| formula | space group | case | functional | remark | result |
|---|---|---|---|---|---|
| monoclinic HfO2 | P21/c | La on Hf's site next to a vacancy of O, on the O site with 3 Hf neighbours at a mean 2.08 Å, net spin 1 μB at charge +2 and 0 μB at charge +1 | HISS | the host also self-traps holes; such barriers missed their lab check, and real ones can be far lower | classical capture barrier from the configuration-coordinate curves (hole capture at charge +1) 0.11 eV |
| β-Si₃N₄(0001) with surface group densities of 6.0 nm⁻² for NH₂ and 6.0 nm⁻² for NH | - | etch step (*N)2SnF2 + HCl(g) → (*N)SnClF2 + *NH (HCl breaking the Sn-N back bond; once the site has reacted with 1 HF; Sn in place of the reacting Si atom; the site also has a dative bond to *NH2), in-plane cell area of 1.50 nm² | HSE06-D3(BJ)//r2SCAN+rVV10 | not checked against measurements | reaction energy (from the separated reactants to the product) -0.17 eV |
| amorphous SiO2 | - | reaction Si-O + H2 → Si-H + H-O of one molecule with one Si-O bond, at one 1.64 Å bond picked for a low product, with the attacked Si bonded to 4 O, and the leaving O to 2 Si at an angle of 157° to the bond | r2SCAN+rVV10 | this method missed its lab check on reaction energies; a learned potential made the glass | free energy of reaction (each gas at 1 bar, 25 °C) 0.80 eV; free energy of reaction (each gas at 1 bar, 400 °C) 1.24 eV; free energy of reaction (each gas at 1 bar, 900 °C) 1.82 eV |
| (30-31)-oriented Ru surface | P6₃/mmc | miscut from (10-10), no reconstruction, short first interlayer spacing on the terrace, second-lowest-energy step-edge termination (PBEsol), minimum coordination number 6 at Ru | RPBE on rescaled PBEsol geometries | not checked against measurements | surface energy 2.94 J/m2 |
| Pca2_1 Hf₀.₅Zr₀.₅O₂:(La,Al) with 6.25% La and 6.25% Al on the cation sublattice and 3.12% charge-compensating V_O on the O sublattice | - | fully relaxed Hf₁₄Zr₁₄La₂Al₂O₆₂ supercell, one special quasi-random structure | LDA | not checked against measurements; the polar phase is strongly distorted | mean optical permittivity 5.15 |
| ruthenium silicide (Ru₂Si) | Pnma | - | GGA-PBEsol | not checked against measurements | Fermi surface area summed over both spins 24.6 Å⁻²; mean Fermi velocity 3.25 ×10⁵ m/s; density of states at the Fermi level 0.720 states/(eV atom) |
| H-covered Si(110) surface, apart from the reacting sites | - | reaction SiH2Cl2(g) → SiHCl2* + H* (dissociative adsorption) at two bonded surface atoms (bare Ge and bare Ge), surface supercell of 1.25 nm² | HSE06-D3(BJ)//r2SCAN+rVV10 with a ωB97M-V cluster correction | not checked against measurements | adsorption energy before reaction (negative if bound) -0.48 eV; reaction energy (from the separated reactants to the product) -1.96 eV |
| O_Mo in Mo₃Si(110) (Si-terminated, site depth 2.4 Å) | - | off-site relaxation of O | BEEF-vdW on rescaled rev-vdW-DF2 geometries | the same calculation in rev-vdW-DF2 missed its lab check on pure metals | substitution energy (O taken from gaseous H2O minus H2, Mo returned to solid Mo) 2.78 eV; segregation energy (from the like site 4.1 Å deep, negative if this site is favored) -0.22 eV |
| Ir(acac)3* → Ir(acac)2* + acac* on O-precovered Ir(111) (5.0 O/nm²) | - | 1.61 nm² cell, acac: acetylacetonate | optB88-vdW//rev-vdW-DF2 | the same calculation in rev-vdW-DF2 missed its lab check on clean surfaces' barriers; the clean surface was searched harder than the layer; DFT didn't follow the whole path; the clean surface's value is doubtful | energy of the transition state less that on the clean surface, both relative to the gas 0.28 eV |
| the reaction N2H4* → NH2NH* + H* on Mo(110) precovered with 2.3 (Cp) per nm² | - | 1.75 nm² cell | harmonic transition-state theory on rev-vdW-DF2 | this method missed its lab check on clean surfaces' barriers; the barrier may be too high, as the path starts above the reactants' lowest state; any barrier to entering the layer is left out | log10 of the reaction probability per collision from the gas (300 °C, if the layer doesn't block it) 0.0 |
| isolated neutral Tc–Ag atom pair | - | lowest-lying state found, rV(r)/(Z_1Z_2) in atomic units | scalar-relativistic r2SCAN | not checked against measurements | screening function (0.8 Å apart) 0.0155; screening function (0.9 Å apart) 0.0103; screening function (1 Å apart) 0.00706 |
| Zn-Zr co-doped wurtzite AlN with 16.7% Zn and 16.7% Zr on the cation sites | - | (0001) film, ε_xx = ε_yy = 0%, single SQS cell (Al₃₂Zn₈Zr₈N₄₈), single ferroelectric domain | r²SCAN | the same calculation in r2SCAN+rVV10 missed its lab check | piezoelectric constant d33,f of a clamped film (along its normal) 7.56 pm/V |
| diamond cubic Si | - | B–Fe complex (B(Si)–Feᵢ), lowest-energy configuration for each charge state | DD-r2SCAN | - | lowest principal value of the elastic dipole (positive if it expands the crystal) (charge 0) -9.1 eV; middle principal value of the elastic dipole (positive if it expands the crystal) (charge 0) -7.3 eV; highest principal value of the elastic dipole (positive if it expands the crystal) (charge 0) -7.3 eV |
| interstitial O₂ in a-InGaZnO with In:Ga:Zn = 3:2:1 | - | at the edge of a void, where it stays an S = 1 O₂ molecule at net charge 0, neither O attached to a metal, electron chemical potential at the CBM, O₂ gas reservoir | HSE | a learned potential made the glass; not checked against measurements, and a related check on crystals missed; without dispersion; one site in one model | formation energy (charge 0) 1.51 eV; formation energy (charge -1) 0.90 eV; formation energy (charge -2) 0.48 eV |
| β-Ga₂O₃ | - | Ge–vacancy complex (GeGa–VO), charge +1, on the O site with 3 Ga at 1.84 to 1.94 Å and the Ga site with 4 O at 1.84 to 1.87 Å, atom: O with 1 Ge at 1.84 Å and 2 Ga at 1.88 to 2.00 Å, 1.8 Å from the defect | r2SCAN ΔSCF | such values missed their lab check | core-level O 1s binding-energy shift (relative to the same site in the perfect crystal) 0.52 eV; core-level O 1s binding-energy shift (relative to the mean over O's sites in the perfect crystal) 0.64 eV; initial-state part of the O 1s shift (relative to the same site in the perfect crystal) 0.76 eV; final-state (screening) part of the O 1s shift (relative to the same site in the perfect crystal) -0.24 eV |
| the gas-phase dissociative electron attachment e⁻ + SiF(NH2)3 → Si(NH2)3 + F⁻ | - | - | B2GP-PLYP-D3(BJ)//ωB97X-D3(BJ) | not checked against measurements | thermochemical threshold energy at 0 K 3.64 eV |
| the reaction Ti(CH3CH(CH3)O)(CH3C(CH3)O)* → Ti(CH3CH(CH3)O)* + CH3C(CH3)O* on Si-terminated C49-TiSi2(021) (axes a < c < b) | - | - | optB88-vdW//rev-vdW-DF2 | the same calculation in rev-vdW-DF2 missed its lab check; the surface itself rearranges | activation barrier from the adsorbed reactant 1.06 eV |
| amorphous In-Zn oxide (In:Zn = 1:2) | - | O atom (bonded to 2 In and 1 Zn; to 2 In and 2 Zn without the defect; 3.53 Å from the defect) at interstitial H (charge -1; as H on metal; nearest metals Zn at 1.6 Å, In at 2.3 Å, In at 2.5 Å, Zn at 2.8 Å and In at 3.1 Å) | r²SCAN | such values missed their lab check; a learned potential made the glass; the structure isn't a minimum in HSE06; usually not the lowest form at this charge; includes a lasting rearrangement of the glass | quadrupole coupling C_Q of ¹⁷O 3.25 MHz; field-gradient asymmetry η 0.36 |
| Ag-for-Ni substitution at the Σ5 (310)[001] symmetric tilt grain boundary in NiAl of CsCl type | - | 0.78 nm² per solute atom | GGA-PBEsol | not checked against measurements | Rice-Wang change in the work of separation per solute atom (negative if embrittling) (solute at its most stable site on either fracture surface) -1.11 eV |
| diamond (C) | - | C–H complex (Cᵢ–Hᵢ), charge -1, Cs symmetry, local vibrational mode: the 6th highest of 7 found about its light atoms, an asymmetric C-C-C stretch | r²SCAN | - | isotope shift of the harmonic wavenumber (¹³C in place of ¹²C at the defect's C) -29.0 cm-1 |
| reaction Ni(CH2CHCH2)Cp(g) + 23 Al(CH3)2Cl(g) → NiAl3(s) + 17/2 AlCp(g) + 23/2 Al(CH3)Cl2(g) + 71/2 H2(g) | - | - | ωB97M-V with measured sublimation enthalpies and rev-vdW-DF2's formation energy of the solid | this method missed its lab check | reaction enthalpy at 298 K 23.23 eV |
| cleavage of the Si–C bond in Si(OH)₃-CH₂SiH₃ (model cluster for SiC or SiCO) by aqueous HF₂⁻ | - | 1 M etchant, 4 more waters treated explicitly, associative channel | ωB97M-V/C-PCM//B3LYP-D4 | this method missed its lab check; the change with temperature is unreliable | log10 of the Eyring rate per bond in s⁻¹ (80 °C, 1 mol/L of etchant) -9.1 |
| substitutional chlorine impurity (Cl_O) in amorphous InGaZnO₄ | - | O site, d(Ga–O) = 1.83, 1.85 Å and d(Zn–O) = 1.96 Å in the defect-free cell | HISS | a learned potential made the glass; not checked against measurements; one site in one model | reaction energy of filling the O vacancy (negative if favourable) (from ½Cl2, charge 0 when empty and +1 when filled, Fermi level at the conduction band minimum) -1.93 eV; reaction energy of filling the O vacancy (negative if favourable) (from ½Cl2, charge +2 when empty and +1 when filled, Fermi level at the conduction band minimum) -2.53 eV |
| one Ga atom on suspended single-layer 1H-MoSe₂ with two vertically aligned Se vacancies, one per face | - | - | RPBE on r2SCAN+rVV10 geometries | not checked against measurements | barrier to pass through the sheet from where it lands 2.60 eV |